Computed values

Formula & Space group & Case & Functional & Remark & Result \\
\hline
ordered TiTa0.5Nb0.5Al5Hg & #99 & middle one of the dopant pairs & r2SCAN+rVV10 & - & density of states within about 0.4 eV of the Fermi level 0.498 states/eV per atom \\
CrZr2TaC4 & Cmmm & neutral Cr vacancy, 32-atom cell & r2SCAN meta-GGA & - & density of states within about 0.4 eV of the Fermi level 0.227 states/eV per atom; spin polarisation near the Fermi level 28.84 %; net spin moment of the cell 5.189 μB; largest spin moment on one atom 2.414 μB \\
InGa7N7As & Pm & neutral N vacancy (site 3 of 7), 32-atom cell & HSE06 hybrid DFT & - & density of states within about 0.4 eV of the Fermi level 0.096 states/eV per atom \\
Nb2Mn3Al & P63/mmc & - & GGA-PBEsol & - & density of states within about 0.4 eV of the Fermi level 1.166 states/eV per atom; spin polarisation near the Fermi level 40.04 %; shear modulus (Hill average) 61.84 GPa; Young's modulus (Hill average) 169.6 GPa; elastic constant C11 291.7 GPa; elastic constant C12 222.6 GPa \\
A15 V3Au & #223 & - & DFT-LDA & - & density of states within about 0.4 eV of the Fermi level 1.404 states/eV per atom \\
Sr3Pd7Al2 & C2/m & neutral Pd-on-Al antisite, 36-atom cell & HSE06 hybrid DFT & - & density of states within about 0.4 eV of the Fermi level 0.288 states/eV per atom \\
AuSb3Se3 & #11 & - & HSE06 hybrid DFT & - & density of states within about 0.4 eV of the Fermi level 0.276 states/eV per atom \\
Ti2NbPd8 & #12 & - & HSE06 hybrid DFT & - & density of states within about 0.4 eV of the Fermi level 0.402 states/eV per atom \\
YCo2Zn10 & #12 & neutral missing Zn atom (V_Zn) (14-fold site), supercell size: 26 atoms & HSE06 hybrid DFT & - & density of states within about 0.4 eV of the Fermi level 0.310 states/eV per atom; spin polarisation near the Fermi level -1.96 %; net spin moment of the cell 7.069 μB; largest spin moment on one atom 1.901 μB \\
Ni7Si & #225 & - & r2SCAN meta-GGA & - & density of states within about 0.4 eV of the Fermi level 0.910 states/eV per atom; largest spin moment on one atom 0.830 μB \\
Pt5Se8Te2 & P3m1 & - & HSE06+D3(BJ) & - & density of states within about 0.4 eV of the Fermi level 0.253 states/eV per atom \\
Ca2PdZn7 & #21 & Y on the Ca site (Y_Ca), substituted fraction x = 1/6 & optB88-vdW & doubtful & density of states within about 0.4 eV of the Fermi level 0.426 states/eV per atom \\
LaZr2NiN4 & #63 & - & GGA-PBEsol & - & density of states within about 0.4 eV of the Fermi level 0.382 states/eV per atom \\
NbMo3Se4Te4 & #156 & - & rev-vdW-DF2 & - & density of states within about 0.4 eV of the Fermi level 0.358 states/eV per atom \\
Ti2CrRh & P4/mmm & neutral Cr vacancy, 32-atom cell & BLYP & - & density of states within about 0.4 eV of the Fermi level 0.927 states/eV per atom \\
La2InSi2 & P4/mbm & Ga substituting for Si, 1 in 12 & N12 & - & density of states within about 0.4 eV of the Fermi level 0.524 states/eV per atom \\